DFT results

1. single-layer WSe2, one impact of a neutral 35 eV Ar atom, θ_i = 0°, aim point 0.1 Å off the centre of the largest gap between the top atoms, impact parameters 1.81 Å and 1.94 Å to two Se atoms at the top, T = 0 K: PBEsol molecular dynamics (remark: not checked against measurements; one trajectory, not a mean) kinetic energy of the transmitted Ar 4.84 eV, share of its energy that the transmitted Ar keeps 13.8 %